Calculated properties

Within DD-PBE0 on HSE06 geometries, the (Fe<sub>Ga</sub>–N<sub>i</sub>) defect complex in GaN (charge +2, spin 2, about C1 symmetry, nucleus: Ga with 4 N at 1.93 to 1.96 Å, 3.18 Å from the atom with the most spin) (remark: may be spin-contaminated; the isotropic part lacks core polarization) is found to have an isotropic ⁶⁹Ga hyperfine coupling a of 8.29 MHz and an axial ⁶⁹Ga hyperfine coupling b (A∥ = a + 2b) of 1.30 MHz.